Simulation summary

formula & space group & case & theory & remark & ionization potential [eV] \\
\hline
PbClI & No. 156 & freestanding sheet, 3-layer & HSE12 & doubtful & 7.22 \\